DFT results

| compound | case | theory | remark | Fermi level relative to the conduction band minimum in the rigid-band model of the undoped host with the same number of electrons [eV] | density of states at E_F with the host bands unperturbed and E_F shifted to give the same electron concentration [per eV per cm³] |
|---|---|---|---|---|---|
| Zn2SnO4 (P4122) with 3.12% of the Zn atoms replaced by Mo (7.7×10²⁰ cm⁻³) | neutral dopants periodically arranged on sites with 6-fold oxygen coordination, undoped lattice constants from r2SCAN, SOC omitted | DFT (r2SCAN) | not checked against measurements | 0.966 | 1.5e+21 |